PBEsol run on Co2Ag3Cu3 in R-3m finished: density of states within about 0.4 eV of the Fermi level = 0.709 states/eV per atom, spin polarisation near the Fermi level = -57.45 %, largest spin moment on one atom = 1.727 μB
HISS+SOC run on SrMgHfPt2 in I-4m2, (100) surface, 4.3 Å film (remark: doubtful) finished: density of states within about 0.2 eV of the Fermi level = 0.590 states/eV per atom
r2SCAN run on tetragonal FePd9Ag2 in P4/mmm, no. 123, neutral antisite palladium on the silver sublattice (PdAg), 24-atom cell finished: density of states within about 0.4 eV of the Fermi level = 0.888 states/eV per atom, spin polarisation near the Fermi level = -27.14 %, net spin moment of the cell = 12.09 μB, largest spin moment on one atom = 3.619 μB
PBEsol run on FeCo5 in P-3m1, (10-10) surface, 6.8 Å film (remark: doubtful: the cells may differ in a second way, such as a distortion that only some of them made, so their differences needn't come from the stated change) finished: surface energy = 2.56 J/m2
DSH run on orthorhombic NaTl3Br4 in Cmmm, no. 65, tellurium replacing bromine (TeBr) (next to 2 Na and 4 Tl), 12.5% Te (remark: doubtful) finished: calculated widest gap near the Fermi level = 1.902 eV, net spin moment of the cell = 0.000 μB, largest spin moment on one atom = 0.000 μB
r2SCAN run on Fe2PtPdNi2 in P4/mmm, (101) surface, 10.2 Å film finished: work function = 4.51 eV
r2SCAN run on (001) orthorhombic BaTeS3 surface in Pnma, no. 62, 16.5 Å film finished: electron affinity = 2.82 eV
r2SCAN run on monoclinic ScZr4In in C2/m, no. 12 finished: density of states within about 0.4 eV of the Fermi level = 1.054 states/eV per atom